First-principles data

[PW91] RuRhCo2 (P3m1), -0.75% biaxial strain in the (0001) plane: magnetization M = 0.75 μB per atom
[PBEsol] Ga2PC2 (I4/mmm, No. 139), with the lattice vectors of Ga2BC2: electronic DOS in a window of about ±0.2 eV centered on the Fermi energy = 0.264 states/eV per atom